Simulation summary

According to r2SCAN+U, Ag2FeInO4 in P-3m1 has a shear modulus of elasticity of 34.3 GPa, a modulus of elasticity of 95.0 GPa, a Poisson ratio of 0.38, a density ρ of 6.86 g/cc, a hydrostatic bulk modulus of 131 GPa and a universal elastic anisotropy index of 6.7.

According to DFT-r2SCAN, Nb5Si3B in P63/mcm has a shear modulus of elasticity of 136 GPa, a modulus of elasticity of 337 GPa, a Poisson ratio of 0.24, a density ρ of 6.99 g/cc, a hydrostatic bulk modulus of 213 GPa and a universal elastic anisotropy index of 0.01.

At the DFT-r2SCAN level, Y5GaAl2 in I4/mcm shows a shear modulus of elasticity of 34.2 GPa, a modulus of elasticity of 85.4 GPa, a Poisson ratio of 0.25, a density ρ of 4.41 g/cc, a hydrostatic bulk modulus of 55.4 GPa and a universal elastic anisotropy index of 0.95.

At the r2SCAN+rVV10 level, YTaS4 in C2/c shows a shear modulus of elasticity of 18.7 GPa, a modulus of elasticity of 45.7 GPa, a Poisson ratio of 0.22, a density ρ of 4.61 g/cc, a hydrostatic bulk modulus of 12.7 GPa and a universal elastic anisotropy index of 5.6.